First-principles data

| crystal | symmetry | system | functional | strain normal to the (0001) plane [%] |
|---|---|---|---|---|
| In2GaTe2Se | P3m1 | -3% biaxial strain in the (0001) plane | PBEsol | 3.741 |
| Ta3AlC2 MAX phase | - | +2% biaxial strain in the (0001) plane | PBEsol | -1.488 |
| W3Mo5N8 | P-6m2 | -0.75% biaxial strain in the (0001) plane | r2SCAN | 0.429 |
| MgHgZnTe3 | P3m1 | -1.5% biaxial strain in the (0001) plane | PBE | 1.065 |
| ordered W0.5Mo0.5S1.5Se0.5 | P3m1 | -0.5% biaxial strain in the (0001) plane | PBE+D3(BJ) | 0.178 |
| TiSiO4 | P63mc | +1% biaxial strain in the (0001) plane | PBEsol | -1.168 |
| YSc2In2N5 | R3m | +2.4% biaxial strain in the (0001) plane | LDA | -1.369 |
| MgZn5O6 | P3m1 | +2% biaxial strain in the (0001) plane | PBEsol | -2.177 |
| ordered W0.75Mo0.25Se1.5Te0.5 | P3m1 | -0.75% biaxial strain in the (0001) plane | PBE+D3(BJ) | 0.307 |
| EuMg2Bi2 | P-3m1 | +0.8% biaxial strain in the (0001) plane | PBEsol | -0.595 |
| NbReS2Se2 | P-6m2 | -1.5% biaxial strain in the (0001) plane | r2SCAN+D3(BJ) | 0.165 |
| CdZn6Se3Te4 | R3m | +1% biaxial strain in the (0001) plane | r2SCAN | -0.603 |
| TaPtS2Se2 | P-3m1 | -1% biaxial strain in the (0001) plane | PBE+D3(BJ) | 0.995 |
| ordered PbSi0.5Ge0.5N2 | P3m1 | +2% biaxial strain in the (0001) plane | PBE+D3(BJ) | -0.499 |
| Na6PBi | P-6m2 | +1.5% biaxial strain in the (0001) plane | PBEsol | -0.279 |
| ordered Si0.5Ge0.25Sn0.25 | R3m | -3.6% biaxial strain in the (0001) plane | PBEsol | 2.177 |